A Ga atom (bonded to 5 O; 3.75 Å from the defect) at an O vacancy holding one H (charge -1; as H on metal; the missing O was bonded to 2 In and 1 Ga; nearest metals Ga at 1.9 Å, In at 2.3 Å, In at 2.3 Å, In at 3.3 Å and In at 3.5 Å) in non-crystalline In–Ga–Zn oxide with [In]:[Ga]:[Zn] = 3:2:1 was studied in HSE06 on r2SCAN geometries (remark: such values missed their lab check; a learned potential made the glass; it may ionize in a larger cell; metals trap two of the electrons, and in HSE06 such forms are almost never as stable as charge +1; the sign means little, as η is near 1), where its NQCC C_Q for Ga-71 equals 16.3 MHz.

Within harmonic transition-state theory on rev-vdW-DF2, CH3C* → CH3* + C* on aluminum/copper-terminated θ-CuAl2(101) (remark: this method missed its lab check on barriers) is found to have a log10 k_fwd (s⁻¹) at 200 °C of -2.2, a log10 k_fwd (s⁻¹) at 300 °C of 0.5 and a log10 k_fwd (s⁻¹) at 400 °C of 2.4.

the gas-phase dissociative ionization e⁻ + CuCp(PH3) → CuCp + PH3⁺ + 2 e⁻ was studied in CCSD(T)//ωB97X-D3(BJ) (remark: not checked against measurements), where its thermochemical onset at 0 K equals 11.71 eV.

The band of the O-H stretch of weakly hydrogen-bonded OH bonded to Si (2 modes per cell) at the reacting site before the step B-O-H* + HfCl4 → B-O-HfCl3* + HCl (earlier: BCl3 binds at O-H and loses Cl as HCl, then H2O replaces the grafted group's Cl with OH, releasing HCl (twice)) on α-cristobalite SiO2(101) with a single-silanol density of 4.9 nm⁻² (supercell cross-section 1.6 nm²) was studied in DFT-PBEsol (remark: such values missed their lab check in r2SCAN+rVV10), where its intensity-weighted centroid of the harmonic frequencies equals 3568 cm⁻¹.

Tin at the silicon position (Sn_Si) in Ni3Si (nickel silicide) (Pm-3m, #221) was studied in PBEsol on r2SCAN geometries (remark: not checked against measurements), where its heat of solution of tin (references: bulk Sn and bulk Si) equals 1.70 eV.

The removal of one surface atom as AsH3(g) on GaAs(110) + 8.9 H/nm² (adsorbed on the bare surface) (1.35 nm^2 surface supercell) was studied in rev-vdW-DF2//r2SCAN+rVV10 (remark: not checked against measurements; an upper bound), where its lowest removal energy found among the sites, with any ligands supplied by the surface equals 2.10 eV.

A C atom (bonded to H and 2 C; one of 5 alike) of intact adsorbed aniline on hydroxylated (-111) surface of monoclinic HfO2 (2.3 terminal OH/nm², 2.3 bridging OH/nm², 2.3 H2O/nm²) (0.76 nm⁻² coverage) was studied in r2SCAN+rVV10, where its interatomic distance between bonded C and H atoms equals 1.09 Å, its d(C–C) equals 1.39 Å and its height above the topmost non-hydrogen atom of the adsorbate-free surface equals 2.0 Å.

Sn5 supported on H-capped Si(111), with a single H atom per top-layer Si atom (lowest-lying isomer found, unreacted with the support) was studied in DFT-PBEsol (remark: the same calculation in r2SCAN+rVV10 missed its lab check; the intact adatom is only metastable; rests on an intact structure that is metastable against reacting with the surface), where its binding energy per atom relative to isolated adatoms (positive = bound) equals 1.66 eV and its E_(N−1) + E_1 − E_N (adsorbed clusters and isolated adatom) equals 2.41 eV.

Within transition-state theory on r2SCAN+rVV10, the reaction H2 → H* + H* (dissociative adsorption) on unpassivated Ge(100) p(2×2) surface with buckled dimers (periodic surface cell, 1.28 nm²) (remark: this method missed its lab check on barriers) is found to have a log10 r (r in s⁻¹ per free site), from the gas phase at 1 Torr and 100 °C of -2.8, a log10 r (r in s⁻¹ per free site), from the gas phase at 1 Torr and 200 °C of -1.5, a log10 r (r in s⁻¹ per free site), from the gas phase at 1 Torr and 300 °C of -0.6 and a log10 r (r in s⁻¹ per free site), from the gas phase at 1 Torr and 400 °C of 0.0.

Within rev-vdW-DF2//r2SCAN+rVV10, the ligand transfer O* + COF2 → O-COF* + F*, which hands F to a top Y atom (originally bonded to 5 O) on bare bixbyite Y2O3(111) (1.94 nm² cell) (remark: not checked against measurements) is found to have a pre-reaction adsorption energy, negative for a bound state of -1.97 eV and a ΔE from the separated reactants to the product of -2.61 eV.

a lone Ru adatom at a B step of Ru(0001) whose edge carries Ta in every third site, the step having a triangular microfacet was studied in transition-state theory on PBEsol (remark: the same calculation in r2SCAN+rVV10 missed its lab check on barriers; the added element's arrangement is assumed), where its adatom jump rate per path on the terrace at 25 °C equals 0.13 s⁻¹, its adatom jump rate per path on the terrace at 100 °C equals 65 s⁻¹, its adatom jump rate per path on the terrace at 250 °C equals 79000 s⁻¹ and its adatom jump rate per path on the terrace at 400 °C equals 4.1e+06 s⁻¹.

Within ωB97X-D3(BJ), the reactant complex of the gas-phase insertion TaH3Cp2 + SiHCl → TaH2(SiH2Cl)Cp2 (singlet) is found to have a Ta-H bond length (bond that breaks during the reaction) of 1.83 Å, a Mayer bond order of the reaction's scissile Ta–H bond of 0.51, a tantalum–silicon distance for the bond that the reaction forms of 3.40 Å, a tantalum-silicon bond order from Mayer analysis for the bond that the reaction forms of 0.26, a silicon–hydrogen distance for the bond that the reaction forms of 1.66 Å and a silicon-hydrogen bond order from Mayer analysis for the bond that the reaction forms of 0.42.